[r²SCAN+rVV10 shifted to the HSE06 gap] W3MoSe4S4 (space group P3m1): calculated absorption edge offset above E_g = 0.74 eV, direct absorption onset at α = 10 μm⁻¹ = 2.24 eV, linear absorption coefficient (direct transitions, 589 nm) = 7.4 per μm, ideal solar conversion efficiency of a 0.5 micron thick PV cell without phonon-assisted absorption = 13.8 %
[r²SCAN+rVV10 shifted to the HSE06 gap] K5OIBr2 (space group Immm): calculated absorption edge offset above E_g = 0.58 eV, direct absorption onset at α = 10 μm⁻¹ = 5.61 eV, linear absorption coefficient (direct transitions, 589 nm) = 0.00 per μm, ideal solar conversion efficiency of a 0.5 micron thick PV cell without phonon-assisted absorption = 4.0 %
[r²SCAN+rVV10 shifted to the HSE06 gap] KSn2I5 (space group I4/mcm): calculated absorption edge offset above E_g = 0.42 eV, direct absorption onset at α = 10 μm⁻¹ = 3.21 eV, linear absorption coefficient (direct transitions, 589 nm) = 0.0093 per μm, ideal solar conversion efficiency of a 0.5 micron thick PV cell without phonon-assisted absorption = 11.9 %
[r²SCAN+rVV10 shifted to the HSE06 gap] tetragonal CeP2S6 (space group No. 84): calculated absorption edge offset above E_g = 0.04 eV, direct absorption onset at α = 10 μm⁻¹ = 1.86 eV, linear absorption coefficient (direct transitions, 589 nm) = 22 per μm, ideal solar conversion efficiency of a 0.5 micron thick PV cell without phonon-assisted absorption = 27.2 %
[r²SCAN+rVV10 shifted to the HSE06 gap] monoclinic Ba6AsP2Cl3 (space group No. 12): calculated absorption edge offset above E_g = 0.03 eV, direct absorption onset at α = 10 μm⁻¹ = 2.49 eV, linear absorption coefficient (direct transitions, 589 nm) = 7.2 per μm, ideal solar conversion efficiency of a 0.5 micron thick PV cell without phonon-assisted absorption = 26.2 %
[r²SCAN+rVV10 shifted to the HSE06 gap] Ba3As14 (space group P21/c): calculated absorption edge offset above E_g = 0.08 eV, direct absorption onset at α = 10 μm⁻¹ = 2.03 eV, linear absorption coefficient (direct transitions, 589 nm) = 12 per μm, ideal solar conversion efficiency of a 0.5 micron thick PV cell without phonon-assisted absorption = 24.9 %
[r²SCAN shifted to the HSE06 gap] monoclinic Li3Mg2NpS6 (space group No. 12): calculated absorption edge offset above E_g = 0.27 eV, direct absorption onset at α = 10 μm⁻¹ = 2.86 eV, linear absorption coefficient (direct transitions, 589 nm) = 0.0052 per μm, ideal solar conversion efficiency of a 0.5 micron thick PV cell without phonon-assisted absorption = 13.5 %
[r²SCAN+rVV10 shifted to the HSE06 gap] orthorhombic BaLaCuTeS2 (space group No. 63): calculated absorption edge offset above E_g = 0.67 eV, direct absorption onset at α = 10 μm⁻¹ = 3.37 eV, linear absorption coefficient (direct transitions, 589 nm) = 0.39 per μm, ideal solar conversion efficiency of a 0.5 micron thick PV cell without phonon-assisted absorption = 12.9 %
[r²SCAN+U+rVV10 shifted to the HSE06 gap] monoclinic Mn5VO12 (space group No. 12): calculated absorption edge offset above E_g = 0.18 eV, direct absorption onset at α = 10 μm⁻¹ = 3.81 eV, linear absorption coefficient (direct transitions, 589 nm) = 0.00 per μm, ideal solar conversion efficiency of a 0.5 micron thick PV cell without phonon-assisted absorption = 8.2 %
[r²SCAN shifted to the HSE06 gap + spin-orbit coupling] tetragonal Zr2Ni2GaBi (space group No. 122): calculated absorption edge offset above E_g = 0.28 eV, direct absorption onset at α = 10 μm⁻¹ = 1.29 eV, linear absorption coefficient (direct transitions, 589 nm) = 45 per μm, ideal solar conversion efficiency of a 0.5 micron thick PV cell without phonon-assisted absorption = 15.4 %
[r²SCAN+U shifted to the HSE06 gap] orthorhombic Cr2UVO8 (space group No. 65): calculated absorption edge offset above E_g = 0.63 eV, direct absorption onset at α = 10 μm⁻¹ = 2.88 eV, linear absorption coefficient (direct transitions, 589 nm) = 0.00 per μm, ideal solar conversion efficiency of a 0.5 micron thick PV cell without phonon-assisted absorption = 10.5 %
[r²SCAN+rVV10 shifted to the HSE06 gap] monoclinic CsNpBr6 (space group No. 15): calculated absorption edge offset above E_g = 0.12 eV, direct absorption onset at α = 10 μm⁻¹ = 2.46 eV, linear absorption coefficient (direct transitions, 589 nm) = 1.7 per μm, ideal solar conversion efficiency of a 0.5 micron thick PV cell without phonon-assisted absorption = 23.6 %
[r²SCAN+U+rVV10 shifted to the HSE06 gap] triclinic RbAg2MnCl8 (space group No. 2): calculated absorption edge offset above E_g = 0.01 eV, direct absorption onset at α = 10 μm⁻¹ = 1.60 eV, ideal solar conversion efficiency of a 0.5 micron thick PV cell without phonon-assisted absorption = 32.7 %
[r²SCAN+rVV10 shifted to the HSE06 gap] KPd2Se3 (space group R-3m): calculated absorption edge offset above E_g = 0.03 eV, direct absorption onset at α = 10 μm⁻¹ = 1.65 eV, linear absorption coefficient (direct transitions, 589 nm) = 35 per μm, ideal solar conversion efficiency of a 0.5 micron thick PV cell without phonon-assisted absorption = 32.0 %
[r²SCAN+rVV10 shifted to the HSE06 gap] tetragonal K5PtO2Te (space group No. 123): calculated absorption edge offset above E_g = 1.04 eV, direct absorption onset at α = 10 μm⁻¹ = 4.24 eV, linear absorption coefficient (direct transitions, 589 nm) = 0.0060 per μm, ideal solar conversion efficiency of a 0.5 micron thick PV cell without phonon-assisted absorption = 6.5 %
[r²SCAN shifted to the HSE06 gap] monoclinic RbCoIrS3 (space group No. 11): calculated absorption edge offset above E_g = 0.02 eV, direct absorption onset at α = 10 μm⁻¹ = 2.41 eV, linear absorption coefficient (direct transitions, 589 nm) = 0.00 per μm, ideal solar conversion efficiency of a 0.5 micron thick PV cell without phonon-assisted absorption = 19.1 %
[r²SCAN+rVV10 shifted to the HSE06 gap] triclinic (CH3NH3)2AgRuCl6 (space group No. 2): calculated absorption edge offset above E_g = 0.06 eV, direct absorption onset at α = 10 μm⁻¹ = 2.94 eV, linear absorption coefficient (direct transitions, 589 nm) = 0.00 per μm, ideal solar conversion efficiency of a 0.5 micron thick PV cell without phonon-assisted absorption = 10.5 %
[r²SCAN+rVV10 shifted to the HSE06 gap] Cs2Bi2ZnS5 (space group Pnma): calculated absorption edge offset above E_g = 0.11 eV, direct absorption onset at α = 10 μm⁻¹ = 3.17 eV, linear absorption coefficient (direct transitions, 589 nm) = 0.00 per μm, ideal solar conversion efficiency of a 0.5 micron thick PV cell without phonon-assisted absorption = 11.8 %
[r²SCAN+rVV10 shifted to the HSE06 gap] rhombohedral BiAuIn4Se8 (space group No. 160): calculated absorption edge offset above E_g = 0.26 eV, direct absorption onset at α = 10 μm⁻¹ = 1.80 eV, linear absorption coefficient (direct transitions, 589 nm) = 14 per μm, ideal solar conversion efficiency of a 0.5 micron thick PV cell without phonon-assisted absorption = 5.0 %
[r²SCAN+rVV10 shifted to the HSE06 gap] rhombohedral LiCePo2 (space group No. 166): calculated absorption edge offset above E_g = 0.62 eV, direct absorption onset at α = 10 μm⁻¹ = 2.33 eV, linear absorption coefficient (direct transitions, 589 nm) = 2.8 per μm, ideal solar conversion efficiency of a 0.5 micron thick PV cell without phonon-assisted absorption = 20.2 %
[r²SCAN+rVV10 shifted to the HSE06 gap] triclinic RbAg2VCl8 (space group No. 2): calculated absorption edge offset above E_g = 0.05 eV, direct absorption onset at α = 10 μm⁻¹ = 0.72 eV, linear absorption coefficient (direct transitions, 589 nm) = 11 per μm, ideal solar conversion efficiency of a 0.5 micron thick PV cell without phonon-assisted absorption = 21.3 %
[r²SCAN shifted to the HSE06 gap + spin-orbit coupling] Cs2YbIBrCl2 (space group I4mm): calculated absorption edge offset above E_g = 0.13 eV, direct absorption onset at α = 10 μm⁻¹ = 3.52 eV, linear absorption coefficient (direct transitions, 589 nm) = 0.00 per μm, ideal solar conversion efficiency of a 0.5 micron thick PV cell without phonon-assisted absorption = 7.7 %
[r²SCAN shifted to the HSE06 gap] Sr3Ag2Sc2O5S2 (space group I4/mmm): calculated absorption edge offset above E_g = 0.02 eV, direct absorption onset at α = 10 μm⁻¹ = 4.11 eV, linear absorption coefficient (direct transitions, 589 nm) = 0.00 per μm, ideal solar conversion efficiency of a 0.5 micron thick PV cell without phonon-assisted absorption = 11.3 %
[r²SCAN shifted to the HSE06 gap] monoclinic Na2Ni2NpS4 (space group No. 12): calculated absorption edge offset above E_g = 0.17 eV, direct absorption onset at α = 10 μm⁻¹ = 2.06 eV, ideal solar conversion efficiency of a 0.5 micron thick PV cell without phonon-assisted absorption = 21.6 %
[r²SCAN+U+rVV10 shifted to the HSE06 gap] monoclinic KLiCrCl6 (space group No. 5): calculated absorption edge offset above E_g = 0.06 eV, direct absorption onset at α = 10 μm⁻¹ = 1.35 eV, linear absorption coefficient (direct transitions, 589 nm) = 17 per μm, ideal solar conversion efficiency of a 0.5 micron thick PV cell without phonon-assisted absorption = 29.4 %
[r²SCAN+rVV10 shifted to the HSE06 gap] monoclinic NaBa2AlP3 (space group No. 12): calculated absorption edge offset above E_g = 0.93 eV, direct absorption onset at α = 10 μm⁻¹ = 2.51 eV, linear absorption coefficient (direct transitions, 589 nm) = 4.2 per μm, ideal solar conversion efficiency of a 0.5 micron thick PV cell without phonon-assisted absorption = 15.3 %
[r²SCAN+rVV10 shifted to the HSE06 gap] monoclinic Hg2OsCl8 (space group No. 12): calculated absorption edge offset above E_g = 0.06 eV, direct absorption onset at α = 10 μm⁻¹ = 2.50 eV, linear absorption coefficient (direct transitions, 589 nm) = 0.00 per μm, ideal solar conversion efficiency of a 0.5 micron thick PV cell without phonon-assisted absorption = 11.6 %
[r²SCAN shifted to the HSE06 gap] orthorhombic La2CuInSe5 (space group No. 62): calculated absorption edge offset above E_g = 0.22 eV, direct absorption onset at α = 10 μm⁻¹ = 2.32 eV, linear absorption coefficient (direct transitions, 589 nm) = 5.2 per μm, ideal solar conversion efficiency of a 0.5 micron thick PV cell without phonon-assisted absorption = 26.2 %
[r²SCAN+rVV10 shifted to the HSE06 gap] triclinic MnBr2F8 (space group No. 2): calculated absorption edge offset above E_g = 0.75 eV, direct absorption onset at α = 10 μm⁻¹ = 2.85 eV, linear absorption coefficient (direct transitions, 589 nm) = 0.00 per μm, ideal solar conversion efficiency of a 0.5 micron thick PV cell without phonon-assisted absorption = 5.4 %
[r²SCAN shifted to the HSE06 gap + spin-orbit coupling] rhombohedral Rb2NpNb3O12 (space group No. 166): calculated absorption edge offset above E_g = 0.26 eV, direct absorption onset at α = 10 μm⁻¹ = 3.87 eV, linear absorption coefficient (direct transitions, 589 nm) = 0.00 per μm, ideal solar conversion efficiency of a 0.5 micron thick PV cell without phonon-assisted absorption = 9.1 %
[r²SCAN shifted to the HSE06 gap + spin-orbit coupling] trigonal KCdAu3(CN)6 (space group No. 149): calculated absorption edge offset above E_g = 0.00 eV, direct absorption onset at α = 10 μm⁻¹ = 3.04 eV, linear absorption coefficient (direct transitions, 589 nm) = 0.00 per μm, ideal solar conversion efficiency of a 0.5 micron thick PV cell without phonon-assisted absorption = 8.9 %
[r²SCAN shifted to the HSE06 gap] tetragonal Zr3Pd4Sb4 (space group No. 121): calculated absorption edge offset above E_g = 0.50 eV, direct absorption onset at α = 10 μm⁻¹ = 1.73 eV, linear absorption coefficient (direct transitions, 589 nm) = 40 per μm, ideal solar conversion efficiency of a 0.5 micron thick PV cell without phonon-assisted absorption = 18.6 %